First-principles data

DFT (PBEsol) gives a hexagonal gadolinium oxysulfide(10-11) slab (P-3m1, trigonal) (8.9 Å slab) a specific surface energy of 1.64 J/m^2. DFT (r2SCAN) predicts that the C(O) defect in La6Sn2NO (Fm-3m, cubic) (1 of 4 replaced) has an a-axis length of 10.21 angstrom, an average distance from the impurity site to the 6 nearest atoms of 2.554 angstrom and a change in cell volume per atom of 1.310 %.